DFT results

- orthorhombic Ca-La-Pt-Ga compound CaLaPtGa (space group No. 38): r2SCAN maximum ρλ over the transport axes 28.9 ×10⁻¹⁶ Ω m²